Relaxed structures from a DFT study of the gas-phase ligand exchange NbH3Cl2 + AlH3 → NbH4Cl + AlH2Cl

They can include metastable forms and fragments. Learned potentials proposed many of the starting structures.

A free molecule (1 Cl, 4 H and 1 Nb atoms, singlet), relaxed in ωB97X-D3(BJ):
6
pbc="F F F"
Nb -0.028 -0.045 -0.244
Cl -1.538 -1.71 -0.096
H -0.878 1.298 0.426
H 1.353 -0.715 0.543
H 0.532 0.659 1.199
H 0.559 0.512 -1.828

The products' complex (1 Al, 2 Cl, 6 H and 1 Nb atoms, singlet), relaxed in ωB97X-D3(BJ):
10
pbc="F F F"
Nb 0.577 -0.719 -0.119
Cl 0.26 2.249 1.729
Cl 2.486 -0.81 1.07
H -0.455 -2.029 0.311
H 0.929 -0.573 -1.797
H 0.638 -2.138 -1.058
Al -1.031 1.405 0.294
H -1.052 -0.277 0.701
H 0.038 0.87 -0.957
H -2.391 2.024 -0.173

The reactants' complex (1 Al, 2 Cl, 6 H and 1 Nb atoms, singlet), relaxed in ωB97X-D3(BJ):
10
pbc="F F F"
Nb 0.294 1.182 -0.039
Cl -1.226 2.739 0.595
Cl 2.358 1.803 -0.742
H 0.625 0.354 1.43
H -0.408 0.522 -1.461
H 0.941 -0.53 -0.369
Al -0.38 -1.527 0.051
H -1.076 -0.003 0.381
H -0.098 -2.34 1.376
H -1.03 -2.199 -1.223
